When the gas-phase reaction ZnH(tBu) → ZnH2 + Me2C=CH2 is calculated with ωB97M(2)//PBE0-D3(BJ) (remark: not checked against measurements), the reaction enthalpy at 298 K is 75.0 kJ/mol.

We ran PBE0-D3(BJ) on the gas-phase reaction Sn(NMe2)4 + HF → SnF(NMe2)3 + HNMe2 (remark: not checked against measurements) and found that its reaction enthalpy at 298 K is -63.4 kJ/mol and its reaction entropy at 298 K and 1 bar is 50 J/(mol K).